[PBEsol + transition-state theory with r2SCAN vibrations] iridium monosilicide (Pnma), Ir vacancy defect (remark: the same calculation in r2SCAN missed its lab check on diffusion in compounds; the perfect crystal would probably distort at 0 K; a lower path may exist; the crystal distorts easily, so it may depend on the cell): log10(D_defect,a / cm² s⁻¹) at 300 °C = -26.1
[r2SCAN + transition-state theory with r2SCAN vibrations] palladium silicide (P-62m), Si self-interstitial (remark: this method missed its lab check on diffusion in compounds; the vibrations may not be converged with the k-points; a lower path may exist; the crystal distorts easily, so it may depend on the cell; may be far off, as the crystal is nearly unstable): log10 of the defect diffusivity in the basal plane in cm²/s at 300 °C = -25.9
[RPBE + transition-state theory with r2SCAN vibrations] tungsten disilicide (I4/mmm), Si self-interstitial (remark: the same calculation in r2SCAN missed its lab check on diffusion in compounds): log10 of the defect diffusivity in the basal plane in cm²/s at 300 °C = -5.7